Cl-covered Ge(110), reaction GeH4(g) + Cl* → GeH3* + HCl(g) (exchange with a surface group; the two bonds swap partners) at a surface Ge atom, 1.36 nm² cell by r²SCAN+rVV10 (remark: includes the strain of a crowded layer) → Ge-Ge bond length of the newly formed bond in the product 2.47 Å